Simulation summary

With PBEsol, we obtain for the band of the umbrella of CH3 bonded to C (mixed with the wag of CH2 bonded to C and N; 2 modes per cell) at the reacting site after the step O-H* + SiMe3(NEt2) → O-SiMe2(NEt2)* + CH4 on hydroxylated (101) face of α-cristobalite SiO2 with 4.9 OH nm⁻² present as single silanols (1.6 nm² cell) (remark: such values missed their lab check in r2SCAN+rVV10; the product may have lower forms) an intensity-weighted band centre (harmonic) of 1341 1/cm.